Calculated properties

Task: estimate the r²SCAN result for Sb on W's site in amorphous WSi2 (mean over sites) (remark: a learned potential made the glass).
Answer: Bader effective charge of Sb, positive for electron loss 0.02 e, Sb Bader volume 19.8 Å^3, magnetic moment of Sb 0 Bohr magnetons and minimum interatomic distance to Sb 2.61 Å

Task: estimate the r²SCAN result for substitutional antimony on the hafnium site in hafnium nitride HfN (Fm-3m).
Answer: QTAIM atomic charge q(Sb) 1.59 e, local magnetic moment on Sb 0 Bohr magnetons, relaxation volume ΔV_rel 6.5 Å^3 and closest Sb-N contact 2.32 Å

Q: What does r²SCAN give for substitutional antimony on the carbon site in Ti3SiC2 (P63/mmc)?
A: The QTAIM atomic charge q(Sb) is -0.89 e, the local magnetic moment on Sb is 0 Bohr magnetons, the relaxation volume ΔV_rel is 23.0 Å^3, the closest Sb-Ti contact is 2.41 Å and the closest Sb-C contact is 3.12 Å.

Q: What does r²SCAN on r²SCAN+rVV10 geometries give for a Sb atom (in ClSb; bonded to Cl, and to O of the surface) of the adsorbed product of the step O-SbCl2* + H → O-SbCl* + HCl (earlier: SbCl3 binds at O-H and loses Cl as HCl) on α-cristobalite SiO2(101) with 4.9 Q³ silanols/nm² (surface coverage 0.61 nm⁻²) (remark: the product may have lower forms; less sure, as electrons probably drifted into a level that the hole pulls down)?
A: The Bader charge of Sb with the core hole (hole charge included) is 1.72 e, the spin moment on the antimony atom in the core-hole final state is 0.49 Bohr magnetons and the screening electrons gained by the adsorbate with the core hole (Bader count, which overstates charge transfer) is 0.32.

Q: What does r²SCAN give for an added Sb atom in zirconium silicide ZrSi2 (Cmcm) (having replaced one Si by kick-out, that Si pushed off its site)?
A: The QTAIM atomic charge q(Sb) is -0.56 e, the local magnetic moment on Sb is 0 Bohr magnetons, the relaxation volume ΔV_rel is 25.7 Å^3, the closest Sb-Si contact is 2.69 Å and the closest Sb-Zr contact is 2.87 Å.

Task: estimate the r²SCAN result for cleavage through a sheet of Sb on Rh sites in the (111) plane of Rh (Fm-3m) (antimony sheet concentration 4.0/nm², equivalent to 1 in every 4 primitive planar cells, neutral supercell, split at an interlayer distance of 2.19 Å and then relaxed, Sb on the exposed face).
Answer: QTAIM atomic charge q(Sb) 0.52 e, closest Sb-Rh contact 2.706 Å and Sb height above the topmost host atom 0.32 Å

Task: estimate the r²SCAN result for vacancy-assisted antimony migration in Mo (Im-3m) (substitutional on the Mo site, paired with V_Mo).
Answer: Q_Bader(Sb), lowest-energy state -0.46 e, magnetic moment of the antimony atom in the minimum-energy configuration 0 Bohr magnetons, relaxation volume in the lowest-energy state -2.4 Å^3 and minimum Sb-Mo distance in the ground state 2.74 Å